Calculated properties

Q: What does DFT-PBEsol give for the antipolar Pbca phase of HfO2 with Eu substituted on 6.25% of the cation sites and 1.56% of the O sites vacant for charge compensation (stress-free, one quasi-random Hf30Eu2O63 cell) (remark: not checked against measurements)?
A: The shortest edge of the pseudocubic cell is 5.029 Å, the middle edge of the pseudocubic cell is 5.074 Å and the longest edge of the pseudocubic cell is 5.237 Å.

Q: What does DFT-HSE06 give for monoclinic (P21/c) HfO2 with Y on 3.12% of the cation sites and P on 3.12% of the cation sites (stress-free, one quasi-random Hf30YPO64 cell) (remark: not checked against measurements)?
A: The shortest edge of the pseudocubic cell is 5.142 Å, the middle edge of the pseudocubic cell is 5.170 Å and the longest edge of the pseudocubic cell is 5.351 Å.

Task: estimate the DFT-r2SCAN result for terbium-doped tetragonal Hf0.5Zr0.5O2 (space group P42/nmc) with Tb on 6.25% of its cation sites and compensating vacancies on 1.56% of its O sites (stress-free, one quasi-random Hf15Zr15Tb2O63 cell) (remark: not checked against measurements).
Answer: shortest edge of the pseudocubic cell 5.095 Å, middle edge of the pseudocubic cell 5.105 Å and longest edge of the pseudocubic cell 5.196 Å

Q: What does DFT (LDA) give for barium-doped tetragonal Hf0.5Zr0.5O2 (space group P42/nmc) with Ba on 6.25% of its cation sites and compensating vacancies on 3.12% of its O sites (clamped to the polar phase's (111) plane at 0% biaxial strain, in its own lowest orientation, one quasi-random Hf15Zr15Ba2O62 cell) (remark: not checked against measurements; the tetragonal cell is distorted, and is tetragonal only on average)?
A: The shortest edge of the pseudocubic cell is 5.055 Å, the middle edge of the pseudocubic cell is 5.120 Å and the longest edge of the pseudocubic cell is 5.138 Å.

Task: estimate the DFT (LDA) result for polar orthorhombic (Pca21) HfO2 with La on 6.25% of the cation sites and compensating vacancies on 1.56% of the O sites (clamped to the polar phase's (001) plane at +1% biaxial strain, in its own lowest orientation, one quasi-random Hf30La2O63 cell) (remark: not checked against measurements).
Answer: shortest edge of the pseudocubic cell 4.979 Å, middle edge of the pseudocubic cell 5.053 Å and longest edge of the pseudocubic cell 5.263 Å

Q: What does r2SCAN+rVV10 give for antipolar orthorhombic (Pbca) HfO2 with Gd on 6.25% of the cation sites and compensating vacancies on 1.56% of the O sites (clamped to the polar phase's (001) plane at +2% biaxial strain, in its own lowest orientation, one quasi-random Hf30Gd2O63 cell) (remark: not checked against measurements)?
A: The shortest edge of the pseudocubic cell is 4.951 Å, the middle edge of the pseudocubic cell is 5.137 Å and the longest edge of the pseudocubic cell is 5.356 Å.

Task: estimate the DFT-PBEsol result for antipolar orthorhombic Hf0.5Zr0.5O2 (space group Pbca) in which lanthanum and gadolinium substitute for 6.25% and 6.25% of the cations, respectively, and 3.12% of the oxygen sites are left empty to compensate (stress-free, one quasi-random Hf14Zr14La2Gd2O62 cell) (remark: not checked against measurements).
Answer: shortest edge of the pseudocubic cell 5.077 Å, middle edge of the pseudocubic cell 5.142 Å and longest edge of the pseudocubic cell 5.272 Å

Task: estimate the DFT (LDA) result for P21/c monoclinic HfO2 with cation-site Al (6.25%) and anion-site H (3.12%) (stress-free, one quasi-random Hf30Al2O62H2 cell) (remark: not checked against measurements).
Answer: shortest edge of the pseudocubic cell 5.051 Å, middle edge of the pseudocubic cell 5.104 Å and longest edge of the pseudocubic cell 5.203 Å

Q: What does DFT-r2SCAN give for non-polar orthorhombic (Pbcn) Hf0.5Zr0.5O2 with N on 1.56% of the anion sites and F on 1.56% of the anion sites (stress-free, one quasi-random Hf16Zr16O62NF cell) (remark: not checked against measurements)?
A: The shortest edge of the pseudocubic cell is 4.952 Å, the middle edge of the pseudocubic cell is 5.232 Å and the longest edge of the pseudocubic cell is 5.731 Å.

Task: estimate the r2SCAN+rVV10 result for the antipolar Pbca phase of Hf0.5Zr0.5O2 with Be substituted on 3.12% of the cation sites and 1.56% of the O sites vacant for charge compensation (clamped to the polar phase's (111) plane at 0% biaxial strain, in its own lowest orientation, one quasi-random Zr16Hf15BeO63 cell) (remark: not checked against measurements).
Answer: shortest edge of the pseudocubic cell 5.023 Å, middle edge of the pseudocubic cell 5.082 Å and longest edge of the pseudocubic cell 5.250 Å

Q: What does DFT-PBEsol give for the antipolar Pbca phase of ZrO2 with La substituted on 6.25% of the cation sites and 1.56% of the O sites vacant for charge compensation (clamped to the polar phase's (001) plane at -1% biaxial strain, in its own lowest orientation, one quasi-random Zr30La2O63 cell) (remark: not checked against measurements)?
A: The shortest edge of the pseudocubic cell is 5.025 Å, the middle edge of the pseudocubic cell is 5.141 Å and the longest edge of the pseudocubic cell is 5.231 Å.

Task: estimate the r2SCAN+rVV10 result for antipolar orthorhombic (Pbca) HfO2 with La on 12.5% of the cation sites and compensating vacancies on 3.12% of the O sites, with the dopants clustered on neighbouring sites (stress-free, Hf28La4O62 cell) (remark: not checked against measurements).
Answer: shortest edge of the pseudocubic cell 5.064 Å, middle edge of the pseudocubic cell 5.153 Å and longest edge of the pseudocubic cell 5.266 Å

Q: What does r2SCAN+rVV10 give for the antipolar Pbca phase of Hf0.5Zr0.5O2 with Ba substituted on 3.12% of the cation sites and 1.56% of the O sites vacant for charge compensation (clamped to the polar phase's (001) plane at +1% biaxial strain, in its own lowest orientation, one quasi-random Zr16Hf15BaO63 cell) (remark: not checked against measurements)?
A: The shortest edge of the pseudocubic cell is 4.992 Å, the middle edge of the pseudocubic cell is 5.093 Å and the longest edge of the pseudocubic cell is 5.325 Å.

Q: What does DFT-HSE06 give for O-deficient, Tm-doped monoclinic Hf0.5Zr0.5O2 (P21/c), 12.5% of cation sites holding Tm and 3.12% of O sites empty for charge neutrality (stress-free, one quasi-random Hf14Zr14Tm4O62 cell) (remark: not checked against measurements)?
A: The shortest edge of the pseudocubic cell is 5.178 Å, the middle edge of the pseudocubic cell is 5.205 Å and the longest edge of the pseudocubic cell is 5.331 Å.

Task: estimate the r2SCAN+rVV10 result for Hf0.5Zr0.5O2:Sr,Ta (3.12 and 6.25 cat%, respectively) in the monoclinic P21/c phase (stress-free, one quasi-random Zr15Hf14Ta2SrO64 cell) (remark: not checked against measurements).
Answer: shortest edge of the pseudocubic cell 5.113 Å, middle edge of the pseudocubic cell 5.217 Å and longest edge of the pseudocubic cell 5.273 Å

Task: estimate the r2SCAN+rVV10 result for the antipolar Pbca phase of HfO2 with Mg substituted on 3.12% of the cation sites and 1.56% of the O sites vacant for charge compensation (clamped to the polar phase's (001) plane at +2% biaxial strain, in its own lowest orientation, one quasi-random Hf31MgO63 cell) (remark: not checked against measurements).
Answer: shortest edge of the pseudocubic cell 4.921 Å, middle edge of the pseudocubic cell 5.116 Å and longest edge of the pseudocubic cell 5.327 Å

Q: What does r2SCAN+rVV10 give for Si,Ti:HfO2, orthorhombic Pbcn, 6.25% Si + 6.25% Ti on cation sites (stress-free, one quasi-random Hf28Si2Ti2O64 cell) (remark: not checked against measurements)?
A: The shortest edge of the pseudocubic cell is 4.857 Å, the middle edge of the pseudocubic cell is 5.119 Å and the longest edge of the pseudocubic cell is 5.597 Å.

Q: What does DFT-PBEsol give for orthorhombic antipolar Hf0.5Zr0.5O2 (space group No. 61, Pbca) containing barium on 3.12% and tantalum on 6.25% of its cation sites (stress-free, one quasi-random Zr15Hf14Ta2BaO64 cell) (remark: not checked against measurements)?
A: The shortest edge of the pseudocubic cell is 5.022 Å, the middle edge of the pseudocubic cell is 5.077 Å and the longest edge of the pseudocubic cell is 5.248 Å.

Task: estimate the r2SCAN+rVV10 result for yttrium-doped HfO2 in the polar Pca2_1 phase, Y on 6.25% of cation sites with compensating V_O on 1.56% of O sites (clamped to the polar phase's (111) plane at -2% biaxial strain, in its own lowest orientation, one quasi-random Hf30Y2O63 cell) (remark: not checked against measurements).
Answer: shortest edge of the pseudocubic cell 5.011 Å, middle edge of the pseudocubic cell 5.042 Å and longest edge of the pseudocubic cell 5.195 Å

Task: estimate the DFT-PBEsol result for antipolar orthorhombic (Pbca) ZrO2 with La on 6.25% of the cation sites and Ta on 6.25% of the cation sites (clamped to the polar phase's (001) plane at +2% biaxial strain, in its own lowest orientation, one quasi-random Zr28La2Ta2O64 cell) (remark: not checked against measurements).
Answer: shortest edge of the pseudocubic cell 4.972 Å, middle edge of the pseudocubic cell 5.188 Å and longest edge of the pseudocubic cell 5.382 Å

Task: estimate the DFT-r2SCAN result for antipolar orthorhombic (Pbca) Hf0.5Zr0.5O2 with Y on 12.5% of the cation sites and compensating vacancies on 3.12% of the O sites (clamped to the polar phase's (001) plane at -2% biaxial strain, in its own lowest orientation, one quasi-random Hf14Zr14Y4O62 cell) (remark: not checked against measurements).
Answer: shortest edge of the pseudocubic cell 4.988 Å, middle edge of the pseudocubic cell 5.167 Å and longest edge of the pseudocubic cell 5.297 Å

Task: estimate the r2SCAN+rVV10 result for monoclinic (P21/c) ZrO2 with Y on 3.12% of the cation sites and Cl on 1.56% of the anion sites (stress-free, one quasi-random Zr31YO63Cl cell) (remark: not checked against measurements).
Answer: shortest edge of the pseudocubic cell 5.145 Å, middle edge of the pseudocubic cell 5.268 Å and longest edge of the pseudocubic cell 5.273 Å

Q: What does DFT-PBEsol give for strontium-doped Hf0.5Zr0.5O2 in the polar Pca2_1 phase, Sr on 3.12% of cation sites with compensating V_O on 1.56% of O sites (clamped to the polar phase's (111) plane at 0% biaxial strain, in its own lowest orientation, one quasi-random Zr16Hf15SrO63 cell) (remark: not checked against measurements)?
A: The shortest edge of the pseudocubic cell is 5.043 Å, the middle edge of the pseudocubic cell is 5.079 Å and the longest edge of the pseudocubic cell is 5.251 Å.

Task: estimate the DFT (LDA) result for Si+Ce co-substituted Hf0.5Zr0.5O2 with the tetragonal P42/nmc structure (cation-site fractions: 6.25% Si, 6.25% Ce) (stress-free, one quasi-random Hf14Zr14Si2Ce2O64 cell) (remark: not checked against measurements; the tetragonal cell is distorted, and is tetragonal only on average).
Answer: shortest edge of the pseudocubic cell 5.034 Å, middle edge of the pseudocubic cell 5.058 Å and longest edge of the pseudocubic cell 5.074 Å